mBEEF gives a Nb atom occupying a Ta lattice site (Nb_Ta) in a sheet of TaTe₂ (1 in 12) (remark: doubtful: the cells may differ in a second way, such as a distortion that only some of them made, so their differences needn't come from the stated change) a calculated energy gap between occupied and unoccupied states of 0.094 eV. r²SCAN gives a Nb atom occupying a Bi lattice site (Nb_Bi) (site 2 of 2) in GeBi₄Te₇ (P3̄m1, No. 164) (1 in 12) a calculated energy gap between occupied and unoccupied states of 0.000 eV. PBEsol predicts that P substituting for O in pyrite-type SnO2 (Pa-3) (1 in 16) has a calculated energy gap between occupied and unoccupied states of 0.000 eV. HISS predicts that cubic antiperovskite SnBa₃O has a calculated energy gap between occupied and unoccupied states of 0.000 eV.